Simulation summary

* ordered GaSb0.2As0.8 (I-4m2, tetragonal): GFN1-xTB (tight binding) VRH shear modulus G 26.53 GPa, isotropic Young's modulus in the Voigt–Reuss–Hill (VRH) scheme 68.75 GPa, elastic stiffness c11 96.26 GPa, elastic stiffness c12 28.34 GPa, elastic stiffness c13 43.53 GPa, elastic stiffness c33 81.97 GPa
* In3Al2PAs4 (R3m, rhombohedral): DFT-PBEsol calculated band gap 0.42 eV
* In2Al2AsBi3 (P-4m2): PET-OMAD-S (machine-learned potential) elastic stiffness c44 25.61 GPa, ν_H 0.316, aggregate compressional wave velocity V_P 3.241 km/s, isotropic aggregate V_S 1.682 km/s, Debye temperature (elastic) 176.3 K
* CsKIn2Pb2 (P4mm): r²SCAN+rVV10 (remark: doubtful) N(E) within ~0.2 eV of E_F 0.175 states/eV per atom